First-principles data

SiO2 (amorphous), one He atom, transition state with closest guest–host pair He···O at 2.35 Å, in one cell's bottleneck, bounded by a ring of 7 Si plus 7 O and centred 2.12 Å from the nearest atom of the glass without the guest by r2SCAN+rVV10 (remark: a learned potential made the glass) -> net atomic charge on He (Bader) -0.02 e, maximum atomic displacement of the glass 0.31 angstrom, strain energy stored in the glass 0.05 eV
amorphous Si3N4, one He atom, at one cell's lowest site, centred 2.7 Å from the nearest atom of the undisturbed glass, closest contact He to N 2.71 Å, at rest by r2SCAN+rVV10 (remark: a learned potential made the glass) -> net atomic charge on He (Bader) -0.03 e, maximum atomic displacement of the glass 0.01 angstrom, strain energy stored in the glass 0.00 eV